The (100) facet of orthorhombic LuGaO3 (8.3 Å thick layer) was studied in hybrid DFT (HSE06), where its calculated energy gap equals 4.0 eV. Within DFT-PBEsol, Sr2Bi2O2Te3 (space group C2/m, No. 12) is found to have an average electron effective mass of 0.34 m₀. Within DFT-PBEsol, LaZn2In (space group Pmma, No. 51) is found to have an average volume per atom of 22 Å³ per atom. A neutral Na interstitial in Cs2NaTlF6 (space group Fm-3m) (40-atom cell, from the pure elements) was studied in PBEsol+D3(BJ) (remark: doubtful: it includes the strain energy of another functional's geometry), where its energy of formation equals -0.6 eV.